Calculated properties

DD-PBE0 on HSE06 geometries predicts that substitutional copper in diamond cubic silicon (charge +1, spin 1, about C3v symmetry, nucleus: Si with 4 Si at 2.35 to 2.36 Å, 5.94 Å from the atom with the most spin, mean of 6 alike) (remark: the ground state is unsure; the isotropic part lacks core polarization) has a Si-29 contact hyperfine constant of -5.69 MHz and a b(²⁹Si) (A∥ = a + 2b) of -2.20 MHz.